Simulation summary

Ta3Zn2N (tantalum zinc nitride) [P4132], (221) surface plane by r²SCAN -> surface energy σ 2.61 J/m²
SbTeS3 [P21/m], (012) surface by r2SCAN+rVV10 (remark: perhaps lowered by a distortion) -> surface energy σ 0.11 J/m²
BaSn3O4 [P-62c], (21-30) surface by r²SCAN -> surface energy σ 0.44 J/m²
Ca2Au3In5 [Cmc21], (100) surface by r2SCAN+rVV10 -> surface energy σ 1.01 J/m²